Simulation summary

Crystal & Symmetry & System & Functional & Remark & Result \\
\hline
SrLa4Ag5 & - & slab cut parallel to the (110) plane, ca. 8 Å thick, outermost silver exchanged for gold & optB88-vdW & - & work function 2.26 eV \\
Ca2HfIr3 & P6_3/mmc, No. 194 & - & TM & - & density of states within about 0.4 eV of the Fermi level 0.632 states/eV per atom \\
SrCaAg (110) surface & I4mm, No. 107 & film thickness 10.7 Å & HSE06 & doubtful: it includes the strain energy of another functional's geometry & surface energy 0.45 J/m² \\
Ti3ZnAl & Cmcm, No. 63 & - & LDA & - & density of states within about 0.2 eV of the Fermi level 0.994 states/eV per atom \\
SrNiS2O & Cmcm, No. 63 & - & GGA-PBEsol & - & energy of formation -1.19 eV per atom \\
epsilon-InSe & P-6m2 & Zn substituting for In (site 2 of 2), 1 in 16 & r2SCAN+D3(BJ) & doubtful: the moment doesn't fit the electron count, so bands are partly filled on this k-mesh & net spin moment of the cell 0.556 μB; largest spin moment on one atom 0.039 μB \\
Zr2Sn (101) surface & I4/mcm, No. 140 & film thickness 10.9 Å & HISS & doubtful: it includes the strain energy of another functional's geometry & surface energy 1.70 J/m² \\
Mg6IrBi2 & P31m, No. 157 & neutral Bi on the Mg site (BiMg) (9-fold site), calculated in a cell of 27 atoms & GGA-PBEsol & - & mean outward shift of the defect site's first shell of neighbours 0.088 Å; largest shift of a host atom 0.231 Å \\